Calculated properties

When Ru3Pt2Ni in P4/mmm, tetragonal ((100) biaxial strain, ε = +1.5%) is calculated with DFT-PBEsol, the min. optical phonon freq. at Γ (imag. as negative) is 83.84 1/cm.
When PdTe (palladium monotelluride) in R3m, rhombohedral is calculated with DFT-r2SCAN (remark: without LO-TO splitting), the maximum zone-center phonon frequency (no LO-TO splitting) is 190 1/cm.
We ran DFT-r2SCAN on Na5CuO4 in C2/m, monoclinic and found that its min. optical phonon freq. at Γ (imag. as negative) is 126.9 1/cm.
When TiRh2NiB in P4/mmm, tetragonal is calculated with MACE-MPA-0 (machine-learned potential), the E_form is -0.47 eV per atom.
When MgHg5Se4Te2 in P3m1, trigonal ((0001) biaxial strain, ε = -1%) is calculated with DFT-r2SCAN, the energy relative to the unstrained structure is 1.523 meV atom⁻¹ and the mean in-plane normal stress in the tension-positive convention is -0.788 GPa.
When A15 Ta3Au in Pm-3n, cubic is calculated with EAM (force field), the min. optical phonon freq. at Γ (imag. as negative) is 64.41 1/cm.
We ran DFT-PBEsol on A15 V3As and found that its min. optical phonon freq. at Γ (imag. as negative) is 159.2 1/cm.
We ran MACE-MPA-0 (machine-learned potential) on AgCo4Sn in F-43m, cubic (remark: without LO-TO splitting) and found that its maximum zone-center phonon frequency (no LO-TO splitting) is 267 1/cm.
We ran DFT (LDA) on YGaCO in R-3m, rhombohedral and found that its electron band mass is 0.55 mₑ.
We ran PET-OMAD-S (machine-learned potential) on Mg2NaAlTe4 in I-42m, tetragonal and found that its elastic constant C44 is 13.34 GPa, its ν (Hill average) is 0.365, its longitudinal wave velocity of the polycrystalline aggregate is 3.370 km/s, its shear sound speed (polycrystalline) is 1.553 km/s and its elastic Debye temperature θ_D is 161.4 K.
When HfTiTe4 in Imm2 is calculated with DFT-PBEsol, the mean atomic volume is 27.9 A^3/atom.
We ran DFT-PBEsol on PbCdSnS3 in P3m1, trigonal (remark: without LO-TO splitting) and found that its maximum zone-center phonon frequency (no LO-TO splitting) is 242 1/cm.
We ran DFT-HSE06 on ordered RbCd0.5Zn0.5F3 in Fm-3m, cubic and found that its mean atomic volume is 15.7 A^3/atom.
We ran DFT-HSE06 on KSrRhH6 in F-43m (+3% biaxial strain in the (110) plane) and found that its computed energy gap is 4.25 eV.
When Bi2ScAlO6 in R3, rhombohedral ((0001) biaxial strain, ε = +1.5%) is calculated with DFT (LDA), the energy relative to the unstrained structure is 5.508 meV atom⁻¹ and the mean in-plane normal stress in the tension-positive convention is 5.163 GPa.
When MgS2O6 in R3 is calculated with r²SCAN+D3(BJ) (remark: without LO-TO splitting), the maximum zone-center phonon frequency (no LO-TO splitting) is 1233 1/cm.